With AM05, we obtain for the (11-20) surface of HgZn4Se2Te3 in R3m (8.5 Å film) a computed electronic band gap of 1.68 eV.
With HISS, we obtain for HfV$_{2}$O$_{6}$ (1 1 0) in C2/m (d$_{slab}$ = 9.7 Å) a computed electronic band gap of 4.10 eV.
Calculations on vanadium on the Sn site in pyrochlore Gd$_{2}$Sn$_{2}$O$_{7}$ (1 out of 8) with GGA-PBEsol yield a net magnetic moment of the simulation cell (spin only) of 57 Bohr magnetons and a max. atomic spin moment m$_{s}$ of 6.857 Bohr magnetons.
Calculations on Ga$_{4}$TeSe$_{2}$S in Pm with HSE06+D3(BJ) yield a hole effective mass (harmonic mean over directions) of 0.348 m_e.